Computed values

Calculations on N on O's site in amorphous In-Ga-Zn oxide (In:Ga:Zn = 1:2:1) with DD-PBE0 (remark: a learned potential made the glass; not checked against measurements, and a related check on crystals missed; a single hole may be bound too weakly) yield a transition energy E(+1/0), standard deviation over sites of 0.57 eV, a transition energy E(0/-1), standard deviation over sites of 0.40 eV, a standard deviation of ε(+1/0) − E_VBM across sites of 0.56 eV and a standard deviation of ε(0/-1) − E_VBM across sites of 0.41 eV.

With r²SCAN+rVV10, we obtain for the reaction PH2C(CH3)3(g) → PHC(CH3)3* + H* (dissociative adsorption; PHC(CH3)3 goes to the In atom and H to the P atom) at two bonded surface atoms (bare In and bare P) on clean (110) surface of InP (1.47 nm² cell) (remark: charges from the smooth valence density) a Bader partial charge q of the In reaction center in the transition state of 0.88 e and a Bader partial charge q of the H reaction center in the transition state of 0.02 e.

Calculations on the reaction Ru(C6H6)(chd) → C12H13Ru* + H* (by C-H scission; Ru(C6H6)(chd) = (benzene)(1,3-cyclohexadiene)ruthenium) at a full inhibitor layer of aniline (bound by aniline → C6H6N* + ½ H2; 1.9 per nm²) on clean ruthenium (0001) surface (1.57 nm² cell, gas at 10 Pa) with transition-state theory on r²SCAN+rVV10 (remark: not checked against measurements; a spectator ligand has slipped on or left its metal; an unconfirmed saddle; assumes that the H is carried off; the top may be a constrained point on the way into the layer; with estimated vibrations) yield a log10(net TOF / s⁻¹) at 150 °C, without competing reactions of 0.3, a log10(net TOF / s⁻¹) at 250 °C, without competing reactions of 0.0 and a log10(net TOF / s⁻¹) at 350 °C, without competing reactions of -0.2.

With scalar-relativistic r²SCAN, we obtain for the Ca–W pair (neutral atoms, isolated) (lowest electronic state found, spin-unrestricted) a difference between the numbers of majority- and minority-spin electrons at 0.3 Å of 0.00, a difference between the numbers of majority- and minority-spin electrons at 0.35 Å of 0.00, a difference between the numbers of majority- and minority-spin electrons at 0.4 Å of 0.00, a difference between the numbers of majority- and minority-spin electrons at 0.45 Å of 0.00, a difference between the numbers of majority- and minority-spin electrons at 0.5 Å of 0.00 and a difference between the numbers of majority- and minority-spin electrons at 0.6 Å of 0.00.

With CCSD(T)//PBE0-D3(BJ), we obtain for the gas-phase reaction [GaH2(SMe)]2 → 2 GaH2(SMe) (remark: not checked against measurements) an enthalpy change of dissociation at 298 K of 146.4 kJ/mol.

Calculations on near-interfacial V_O defect containing 2 added H atoms, a-Al2O3 on a-InGa3Zn2O8 (5.2 Å into the amorphous Al2O3 from interface 1) with TASK (remark: one site in one model; shallow levels aren't counted; the passivant doesn't stay bonded at the defect) yield an equilibrium trap charge state with E_F at E_v of a-InGa3Zn2O8 of 4 e and a q(E_F = E_CBM), a-InGa3Zn2O8 of 2 e.

With PBEsol + spin-orbit coupling + Landauer transport, we obtain for the Σ43 (556)[1-10] symmetric tilt grain boundary in bcc W (remark: the same calculation in r2SCAN missed its lab check) an AR of 1.33 fΩ m², an electron reflection coefficient R (mean) of 51.3 % and a Landauer G/A of 0.3851 ×10¹⁵ S/m².

Calculations on (Y, V)-codoped t-ZrO2 (P42/nmc) with dopants on 3.12% and 3.12% of cation sites, respectively (stress-free, one quasi-random Zr30YVO64 cell) with r²SCAN+rVV10 yield a density of 6.012 g/cc and an effective polar phonon frequency of 230 1/cm.

Calculations on the removal of OH from gaseous SiF(OH)3 to leave SiF(OH)2 with ωB97M-V//ωB97X-D3(BJ) (remark: not checked against measurements) yield a ΔE_diss(0 K) of 5.92 eV.

With CCSD(T)//ωB97X-D3(BJ), we obtain for the gas-phase dissociative ionization e⁻ + AlH(NEt2) → Al(NEt2)⁺ + H + 2 e⁻ (remark: not checked against measurements) a thermochemical onset at 0 K of 9.46 eV.

Calculations on the Ag_i defect in cubic Y2O3 (Ia-3) with DFT-r2SCAN (remark: the spin is unsure; a lower state may be missing) yield a number of unpaired electrons per defect of charge +3 of 2, a number of unpaired electrons per defect of charge +2 of 1, a number of unpaired electrons per defect of charge +1 of 0.0, a local magnetic moment on the Ag atom in charge state +3, within its PAW sphere of 0.50 μ_B and a local magnetic moment on the Ag atom in charge state +2, within its PAW sphere of 0.30 μ_B.

Calculations on the reaction Si-Si + H2 → Si-H + H-Si of one molecule with one Si-Si bond in H12Si108 model of a-Si:H with 10% H (at one 2.33 Å bond picked as typical, with the attacked Si bonded to 4 Si, and the leaving Si to 4 Si at angles of 89°, 111° and 134° to the bond) with r²SCAN on r²SCAN+rVV10 geometries (remark: barely checked against measurements; a learned potential made the glass; other bonds change too; probably about 0.2 eV too low, to judge by coupled cluster on molecules) yield an E_a (from the molecule's lowest state next to the bond) of 1.90 eV.

With ωB97M-V//ωB97X-D3(BJ), we obtain for the gas-phase reaction Si(OCH3)3(CH2CH2CH3) + SiH(OSiH3)3 → Si(OCH3)2(CH2CH2CH3)(Si(OSiH3)3) + CH3OH (second reactant: a molecular model of a hydride; surface modeled: silica) (remark: not checked against measurements) an activation enthalpy at 298 K relative to the separated reactants on the singlet surface of 242.8 kJ/mol.

With LAK on r²SCAN geometries, we obtain for a Ga atom (bonded to 4 O; 3.35 Å from the defect) at an O vacancy holding one H (charge -1; as H on metal; the missing O was bonded to 1 In, 1 Ga and 2 Zn; nearest metals Zn at 1.9 Å, Ga at 1.9 Å, Zn at 2.4 Å, In at 3.2 Å and Ga at 3.4 Å) in a-InGaZnO (In:Ga:Zn = 3:1:2) (remark: such values missed their lab check; a learned potential made the glass; it may ionize in a larger cell; metals trap two of the electrons, and in HSE06 such forms are almost never as stable as charge +1) a C_Q (e²qQ/h) of ⁷¹Ga of -14.6 MHz.

With DFT-PBEsol, we obtain for the Si impurity on the (111) surface of Cu (Fm-3m) (unreconstructed, with the A step (close-packed, with a square microfacet), on the vicinal (557) surface with terraces 12.4 Å wide, one Si per 7.6 Å of step, with Si in place of a step-edge Cu atom) (remark: converged only to about 0.04 eV) a ΔΦ relative to the clean surface of 0.11 eV.

Calculations on Al(C2H5)I2 adsorbed on the Al-terminated (110) surface of γ-TiAl with detailed balance with unit sticking on RPBE//rev-vdW-DF2 (remark: the same calculation in rev-vdW-DF2 missed its lab check on binding energies; some starts fell apart, so it may be short-lived) yield a log10 of the thermal desorption rate constant k_des in s⁻¹ at 200 °C of 8.2, a log10 of the thermal desorption rate constant k_des in s⁻¹ at 300 °C of 9.8 and a log10 of the thermal desorption rate constant k_des in s⁻¹ at 400 °C of 10.9.

With r²SCAN molecular dynamics, we obtain for the nitrogen recoil atom in Si3N4 (β-Si3N4 structure, off the threefold axes, bonded to 3 Si, 182-atom cell at 0 K, kicked about 3° off [10-10], 74° from pointing at a bonded neighbour, on a line that passes 0.2 Å from the N atom 4.2 Å ahead) (remark: not checked against measurements; from the kinematics of one head-on collision with a free atom) a minimum xenon ion kinetic energy to reach the recoil threshold for any stable defect of 56.5 eV and a knock-on threshold E_th (incident electron energy, any stable defect) of 113 keV.

Calculations on a Zn atom (bonded to 5 O at 1.93 to 2.48 Å) in a-InGaZnO (In:Ga:Zn = 4:2:3) (defect-free, quenched sample 5) with LAK on r²SCAN geometries (remark: such values missed their lab check; a learned potential made the glass) yield a ⁶⁷Zn NMR quadrupolar coupling parameter C_Q of -18.5 MHz.

Calculations on the gas-phase ligand exchange SiCl4 + SiH2Cl2 → SiHCl3 + SiHCl3 with ωB97M-V//ωB97X-D3(BJ) yield an Eckart tunnelling factor κ at 100 °C for the highest TS of 1, an Eckart tunnelling factor κ at 200 °C for the highest TS of 1, an Eckart tunnelling factor κ at 300 °C for the highest TS of 1 and an Eckart tunnelling factor κ at 400 °C for the highest TS of 1.

With RPBE-D3//r²SCAN+rVV10, we obtain for SiH(NMe2)3 adsorbed on bare amorphous InGaZnO4 (coverage 0.86 per nm², intact) (remark: not checked against measurements; one small patch, and a learned potential made the glass; at best metastable, as a reacted form is lower in r2SCAN+rVV10; a bond of the surface opens) an E_slab+ads − E_slab − E_ads,free of -2.22 eV.

With ωB97X-D3(BJ), we obtain for gaseous Ru(SiH2Cl)Cl(CO)3 a μ of 2.46 D.

Calculations on a Ga atom (bonded to 4 O; 3.60 Å from the defect) at interstitial H (charge +1; as a hydroxyl; nearest metals Ga at 2.4 Å, In at 2.4 Å, Zn at 2.5 Å, Ga at 2.6 Å and Ga at 2.9 Å) in amorphous In-Ga-Zn oxide (In:Ga:Zn = 2:3:1) with DFT-r2SCAN (remark: not checked against measurements; a learned potential made the glass; without the cell's charged background, about 0.2 eV higher per unit of positive charge; with the core hole its sign may differ) yield a Ga 1s BE shift (initial state only) vs. mean Ga BE of the defect-free film of 0.29 eV and a Ga 1s binding energy shift without final-state effects, relative to the same atom in the absence of the defect of 0.05 eV.

With DFT-r2SCAN, we obtain for a Cu_Ru substitutional defect at the Σ7 (321)[-111] symmetric tilt GB in RuAl (CsCl type) (substituting for Ru 1.2 Å from the boundary plane, one solute atom per 1.00 nm²) (remark: not checked against measurements) a ΔE_seg from a substitutional site in bulk RuAl (negative = attractive) of 0.05 eV.

With r²SCAN+rVV10, we obtain for initially bare MgO(100), after adsorbing 17.0 HF per nm² (1.41 nm² cell) (remark: a rebuilt layer, which a real surface needn't reach; from a provisional projection) an initial-state average ICOHP of the back bonds to O left unbroken, for surface Mg that gains 1 added F neighbours of -1.41 eV and a final-state average ICOHP of the unbroken back bonds to O of surface Mg atoms having 1 added F neighbors of -1.39 eV.

With RPBE//rev-vdW-DF2, we obtain for the reaction Pt(Cp)* + H* → Pt* + CpH* on Si-terminated PtSi(011) (axes b < a < c) (remark: this method puts whole depositions too far uphill) a reaction energy with each species adsorbed separately of 0.09 eV.

Calculations on an isolated HfO2(110) slab of 4 cation layers cleaved from the bulk polar orthorhombic Pmn21 phase (indexed on a 3.4 × 5.1 × 3.8 Å cell, bare) with r²SCAN+rVV10 (remark: not checked against measurements) yield a surface stress f_xx (x along the 7.23 Å cell edge, tensile > 0) of 5.13 N/m, a diagonal component of the surface stress tensor perpendicular to the 7.23 Å lattice vector (tension taken as positive) of 4.42 N/m and an absolute shear surface stress along the 7.23 Å lattice vector of 0.69 N/m.

With B3LYP-D4/C-PCM, we obtain for the aqueous cleavage of the Si-Si bond of SiH2-SiH2 in the ring SiH2(SiH2)3 (a cluster model of amorphous silicon) by HF (3 further explicit waters, etchant at 1 mol/L, associative path) (remark: this method missed its lab check) a Gibbs free energy at 25 °C of the upper point relative to the lower point (points taken from the ωB97M-V barrier) of 92.6 kJ/mol.

Calculations on tetrakis(dimethylamido)molybdenum adsorbed on a full inhibitor layer of butanethiol (bound by BuSH → C4H9S* + ½ H2; 5.6 per nm²) on bare (100) face of TiN (1.78 nm² cell) with optB88-vdW//r²SCAN+rVV10 (remark: not checked against measurements; the reference layer relaxed to a lower form) yield a ΔE_ads for the molecularly adsorbed state (negative = stable) of -0.81 eV.

With r²SCAN-D4/SMD//B3LYP-D4, we obtain for aqueous acid attack by H3O⁺ on cluster-modeled ZrO2 (Zr(OH)2F-OZr(OH)3) with hydrolytic Zr-O bond rupture (3 further explicit waters, etchant at 1 mol/L, hydrolysis) (remark: this method missed its lab check; the change with temperature is unreliable; the metal has fewer neighbors than in many solids, so may react far more easily than its film; the metal may hold too few waters; ωB97M-V's barriers on metals are below measured ones; forms with a further bridge, which can be much lower, were left out) a decadic logarithm of the Eyring–Polanyi rate per bond in s⁻¹ at 80 °C with etchant at 1 mol dm⁻³ of 4.6 and a decadic logarithm of the Eyring–Polanyi rate per bond in s⁻¹ at 160 °C with etchant at 1 mol dm⁻³ of 5.9.

Calculations on the reaction HBr(g) → HBr(surface, split or whole) on initially pristine wurtzite ZnO(10-10) with HBr adsorbed at 1.5 nm⁻² (1.34 nm² cell) with HSE06//r²SCAN+rVV10 (remark: not checked against measurements) yield a mean reaction energy between zero coverage and this coverage of -2.34 eV and a mean differential reaction energy over the coverage step from 0.7 per nm² to this coverage of -2.48 eV.

Calculations on a cluster of 4 Rh atoms on the bare TiC(100) surface with r²SCAN+rVV10 (remark: this method missed its lab check; reactions weren't searched for, so a lower one may exist) yield a ΔE (surface-bond-breaking vs lowest-energy intact configuration) of -0.23 eV.

Calculations on the gas-phase protolysis ZrF4 + HI → ZrF3I + HF with PW6B95-D3(BJ)//ωB97X-D3(BJ) (remark: the same calculation in ωB97M-V missed its lab check on activation energies; the saddle lies below the separated products) yield an activation enthalpy at 298 K relative to the separated reactants on the singlet surface of 31.7 kJ/mol.